DFT results

Crystal, Space group, System, Functional, Remark, Result
rhombohedral In₃AlP₃As, "R3m, No. 160", -, HSE06, -, calculated largest energy gap near the Fermi level 1.400 eV; calculated gap between the highest occupied and lowest unoccupied levels 1.400 eV
trigonal HfZrCN, "P3m1, No. 156", "neutral missing C atom (site 2 of 3), 36 atoms/cell", r2SCAN, -, mean radial displacement of the defect's first coordination shell (positive outward) 0.097 Å; maximum host-atom displacement Δr_max 0.117 Å
rhombohedral MoCo₃Si₄, "R3, No. 146", "Al replacing Si (next to 6 Co, 1 Mo and 6 Si), 1-in-16 replacement", r2SCAN, -, DOS near E_F (about ±0.4 eV) 0.700 states/eV per atom
trigonal BaMnPtO₆, "P312, No. 149", -, r²SCAN+rVV10, -, maximum site-projected spin moment 2.377 μ_B
(112̄0)-oriented rhombohedral La₂CuSi surface, "R3m, No. 160", 8.4 Å thick film, HSE06, doubtful: it includes the strain energy of another functional's geometry, specific surface energy 0.94 J/m²
GaAlTe3, Cc, "(010) surface, 6.3 Å film", PET-OMat-S (machine-learned potential), -, specific surface energy 0.26 J/m²
(110)-oriented cubic ZrNH surface, "F4̄3m, No. 216", 8.8 Å thick film, HSE06, -, E_vac − E_VBM 4.92 eV
Fe6ZrGe4, R-3m, "(0001) surface, 6.6 Å film", r²SCAN+rVV10, not the ground state; doubtful, DOS near E_F (about ±0.2 eV) 0.482 states/eV per atom; spin polarization ratio near the Fermi energy -6.35 %
monoclinic Zr₄AlGe₇, "C2, No. 5", "neutral Al-on-Ge antisite (site 5 of 5), 48-atom cell, chemical potentials of the pure elements", PET-MAD-S 1.6 (machine-learned potential), -, formation enthalpy 0.16 eV
cubic Mn₃CrPt₁₂, "Im3̄m, No. 229", -, PBEsol, -, mass density 18.34 g/cm3; mean nearest-neighbour (NN) spacing 2.728 Å; unit-cell parameter a 7.738 Å; mean Mn–neighbor distance (12 nearest neighbors) 2.739 Å; mean Cr–neighbor distance (12 nearest neighbors) 2.726 Å
tetragonal La₂ZrRh₄Sb₃, "P4̄m2, No. 115", "Bi replacing Sb (5-fold site), 1-in-9 replacement", r²SCAN+rVV10, -, DOS near E_F (about ±0.4 eV) 0.694 states/eV per atom
tetragonal NaBaAgSnSe₄, "I4̄, No. 82", -, mBEEF, -, m_e* 0.29 m₀
(101)-oriented tetragonal Lu₂BiO₂ surface, "I4/mmm, No. 139", 7.2 Å thick film, r²SCAN+D3(BJ)-ATM, -, DOS near E_F (about ±0.2 eV) 0.199 states/eV per atom
trigonal Sn₂Pt₃S₂Se₈, "P3m1, No. 156", "Te replacing S (next to 3 Pt), 1-in-6 replacement", PET-OMat-S (machine-learned potential), doubtful: it includes the strain energy of another functional's geometry, substitution energy -0.20 eV
monoclinic Pd₃SeSTe₄, "Cm, No. 8", "Sb replacing Te (site 1 of 4), 1-in-12 replacement", PBEsol, -, DOS near E_F (about ±0.4 eV) 0.450 states/eV per atom
Ba3NbCr2O9, P-3m1, "neutral Ba vacancy (site 2 of 2), 30-atom cell", r²SCAN+rVV10, doubtful: the cell isn't fully relaxed, DOS near E_F (about ±0.4 eV) 0.392 states/eV per atom; spin polarization ratio near the Fermi energy -7.25 %; cell spin magnetic moment 1.263 μ_B; maximum site-projected spin moment 2.359 μ_B